First-principles data

We ran DSH on Sr2HgO3 (space group No. 166) (cell parameters taken from Ba2HgO3) and found that its calculated energy band gap is 4.47 eV.